{"formula": "Ga8Se7S", "sg": "P3m1, no. 156", "case": "ε_biax = -1.2% in the (0001) plane", "xc": "PBE+D3", "mean electron mass [electron masses]": 0.15}
{"formula": "Ag2S", "sg": "Cmcm, no. 63", "case": "biaxially strained by +2.4% in the (100) plane, cell otherwise fixed", "xc": "DFT (PBEsol)", "remark": "doubtful", "mean electronic relative permittivity": 9.596, "long-wavelength refractive index (mean over directions)": 3.098, "observed": "unstrained Ag2S (P21/c): refractive index = 3.55 (at 589 nm, only one index listed)"}
{"formula": "Cs2Sn2Cl5Br", "sg": "Cmmm, no. 65", "xc": "DFT (PBEsol)", "density [g/cm³]": 3.684, "mean distance to the nearest neighbour [Å]": 2.964, "lattice constant a [Å]": 11.01, "lattice constant b [Å]": 11.31, "lattice constant c [Å]": 5.506, "mean distance from the Sn site to its 6 nearest neighbours [Å]": 2.779}
{"formula": "RbTlBi2O4", "sg": "C2", "case": "-1% uniaxial strain along [100]", "xc": "r2SCAN+D3(BJ)", "computed smallest direct gap [eV]": 2.559}